Calculated properties

1. WFeIr6 in P4/mmm, Ag-for-Ir substitution (Ag_Ir) (site 2 of 2), substitution level 1/24: HSEsol density of states within about 0.4 eV of the Fermi energy 0.381 states/eV per atom, total spin magnetic moment of the cell 0.000 μ_B, highest spin moment of any atom 3.730 μ_B
2. MgRuIn2 in Cmcm, Ag-for-Ru substitution (Ag_Ru), substitution level 1/6: HSE density of states within about 0.4 eV of the Fermi energy 0.354 states/eV per atom
3. La4InTe3 in I4/mmm, Ga-for-In substitution (Ga_In), substitution level 1/4: r²SCAN density of states within about 0.4 eV of the Fermi energy 0.454 states/eV per atom
4. Nb5BSi3 in P63/mcm, Ga-for-B substitution (Ga_B), substitution level 1/4: r²SCAN density of states within about 0.4 eV of the Fermi energy 0.435 states/eV per atom
5. CsTlTaCl6 in P3m1: MS2 density of states within about 0.4 eV of the Fermi energy 0.790 states/eV per atom
6. filled skutterudite LaPt4Ge12: GGA-PBEsol density of states within about 0.4 eV of the Fermi energy 0.454 states/eV per atom
7. WPt6Au in P4/mmm: r²SCAN+SOC density of states within about 0.4 eV of the Fermi energy 0.689 states/eV per atom
8. MgZr3 in Fmmm: LAK density of states within about 0.4 eV of the Fermi energy 0.924 states/eV per atom